DFT results

W diffusion along the (21-31) twin boundary in hcp Ru
functional: PBEsol
remark: the same calculation in r2SCAN missed its lab check
activation energy for diffusion along [-12-1-3] (including any defect formation energy): 3.32 eV
activation energy including any defect formation (in the plane, perpendicular to [-12-1-3]): 3.55 eV
change in diffusion activation energy from bulk to boundary (direction of lowest activation energy): -2.23 eV
Q<sub>gb</sub> − Q<sub>v</sub> + E<sub>seg</sub> (minimum over directions, E<sub>seg</sub> < 0 for segregation): -2.50 eV

diffusion of Zn along the Σ11 (113)[1-10] symmetric tilt GB in fcc Ir
functional: RPBE
remark: the same calculation in r2SCAN missed its lab check
activation energy for diffusion along [1-10] (including any defect formation energy): 2.49 eV
activation energy for diffusion along [33-2] (including any defect formation energy): 3.45 eV
change in diffusion activation energy from bulk to boundary (direction of lowest activation energy): -1.38 eV
Q<sub>gb</sub> − Q<sub>v</sub> + E<sub>seg</sub> (minimum over directions, E<sub>seg</sub> < 0 for segregation): -1.61 eV

Ag diffusion along the coincidence interface of Cu(111) with Ru(0001), matched at 13:12 surface cells, rotated by 16.1°, Ru strained by -2.7% and -2.7%
functional: PBEsol
remark: the same calculation in r2SCAN missed its lab check; an idealized interface
activation energy for diffusion along [-101] (including any defect formation energy): 1.67 eV
activation energy for diffusion along [1-21] (including any defect formation energy): 1.67 eV
change in diffusion activation energy from bulk to boundary (direction of lowest activation energy): -0.25 eV
Q<sub>gb</sub> − Q<sub>v</sub> + E<sub>seg</sub> (minimum over directions, E<sub>seg</sub> < 0 for segregation): -0.29 eV

P diffusion along the coincidence interface of Ru(0001) with O-terminated α-quartz SiO2(0001), matched at 13:4 surface cells, rotated by 13.9°, SiO2 strained by -0.9% and -0.9%
functional: r2SCAN
remark: this method missed its lab check; an idealized interface
activation energy for diffusion along [2-1-10] (including any defect formation energy): 2.67 eV
activation energy for diffusion along [01-10] (including any defect formation energy): 2.67 eV
change in diffusion activation energy from bulk to boundary (direction of lowest activation energy): -0.95 eV
Q<sub>gb</sub> − Q<sub>v</sub> + E<sub>seg</sub> (minimum over directions, E<sub>seg</sub> < 0 for segregation): -3.17 eV

Mg diffusion along the Ru(0001)/Ti-terminated TiN(111) coincidence interface, commensurate 16:13 interface supercell, rotated 13.9°, TiN strained 0.3%/0.3%
functional: r2SCAN
remark: this method missed its lab check; an idealized interface
activation energy for diffusion along [2-1-10] (including any defect formation energy): 3.89 eV
activation energy for diffusion along [01-10] (including any defect formation energy): 3.89 eV
change in diffusion activation energy from bulk to boundary (direction of lowest activation energy): -1.01 eV
Q<sub>gb</sub> − Q<sub>v</sub> + E<sub>seg</sub> (minimum over directions, E<sub>seg</sub> < 0 for segregation): -1.36 eV

Ti diffusion along the Σ17 (530)[001] symmetric tilt grain boundary in bcc Mo
functional: RPBE
remark: the same calculation in r2SCAN missed its lab check
activation energy for diffusion along [001] (including any defect formation energy): 2.57 eV
activation energy for diffusion along [3-50] (including any defect formation energy): 2.84 eV

diffusion of Sb along the Σ11 (113)[1-10] symmetric tilt GB in fcc Rh
functional: r2SCAN
remark: this method missed its lab check
activation energy for diffusion along [1-10] (including any defect formation energy): 2.21 eV
activation energy for diffusion along [33-2] (including any defect formation energy): 3.05 eV
change in diffusion activation energy from bulk to boundary (direction of lowest activation energy): -1.15 eV
Q<sub>gb</sub> − Q<sub>v</sub> + E<sub>seg</sub> (minimum over directions, E<sub>seg</sub> < 0 for segregation): -1.46 eV

O diffusion in fcc Ag (bulk)
functional: RPBE
remark: the same calculation in r2SCAN missed its lab check
total activation energy for diffusion: 0.36 eV

Ni diffusion along the coincidence interface of Rh(111) with Ti-terminated TiN(111), matched at 16:13 surface cells, rotated by 13.9°, TiN strained by -0.4% and -0.4%
functional: RPBE
remark: the same calculation in r2SCAN missed its lab check; an idealized interface; metastable, as the host can rebuild around the defect
activation energy for diffusion along [-101] (including any defect formation energy): 2.98 eV
activation energy for diffusion along [1-21] (including any defect formation energy): 2.98 eV
change in diffusion activation energy from bulk to boundary (direction of lowest activation energy): -0.21 eV
Q<sub>gb</sub> − Q<sub>v</sub> + E<sub>seg</sub> (minimum over directions, E<sub>seg</sub> < 0 for segregation): -0.35 eV

interface diffusion of W along the Ir(111)‖3C-SiC(111) coincidence interface (Si-terminated 3C-SiC), commensurate 4:3 interface supercell, rotated 30°, SiC strained 1.9%/1.9%
functional: r2SCAN
remark: this method missed its lab check; an idealized interface
activation energy for diffusion along [-101] (including any defect formation energy): 4.38 eV
activation energy for diffusion along [1-21] (including any defect formation energy): 4.38 eV
change in diffusion activation energy from bulk to boundary (direction of lowest activation energy): -0.48 eV
Q<sub>gb</sub> − Q<sub>v</sub> + E<sub>seg</sub> (minimum over directions, E<sub>seg</sub> < 0 for segregation): -0.54 eV

Ti diffusion in the Cu bulk
functional: PBEsol
remark: the same calculation in r2SCAN missed its lab check
total activation energy for diffusion: 1.97 eV

N diffusion along the coincidence interface of Cu(111) with Ti(0001), 4:3 surface unit cells, twist angle 30°, in-plane strain in Ti of -0.6% and -0.6%
functional: r2SCAN
remark: this method missed its lab check; an idealized interface; metastable, as the host can rebuild around the defect; the defect probably lies lower away from the interface
activation energy for diffusion along [-101] (including any defect formation energy): 0.20 eV
activation energy for diffusion along [1-21] (including any defect formation energy): 0.20 eV
change in diffusion activation energy from bulk to boundary (direction of lowest activation energy): -0.88 eV
Q<sub>gb</sub> − Q<sub>v</sub> + E<sub>seg</sub> (minimum over directions, E<sub>seg</sub> < 0 for segregation): -4.64 eV